DFT results

A Zn atom (with a share of the trapped electrons; neighbours O at 1.92 and 2.02 Å; nearest metal Zn at 2.32 Å; 4.16 Å from the defect) at interstitial H (charge -1; as a hydroxyl; nearest metals Zn at 2.4 Å, Zn at 2.4 Å, Zn at 2.5 Å, Zn at 2.5 Å and Ga at 2.6 Å) in low-density amorphous InGaZnO₄ (4.75 g/cm³) was studied in HSE06 ΔSCF on r2SCAN geometries (remark: not checked against measurements; a learned potential made the glass; it may ionize in a larger cell; metals trap two of the electrons, and in HSE06 such forms are almost never as stable as charge +1; without the cell's charged background, about 0.2 eV higher per unit of positive charge), where its core-level Zn 2p binding-energy shift (relative to its element's mean in the defect-free film) equals -0.45 eV.